Simulation summary

| crystal | symmetry | case | method | E_form [eV] |
|---|---|---|---|---|
| Al₉CoMoNb | P312, no. 149 | neutral Al-site vacancy (VAl) (site 3 of 4), 36-atom supercell, referenced to the pure elements | PET-OMat-S (machine-learned potential) | 1.52 |
| WMo3S4Se2Te2 | P3m1 | neutral Mo vacancy (next to 6 Te), 36-atom cell, from the pure elements | r2SCAN+D3(BJ) | 2.59 |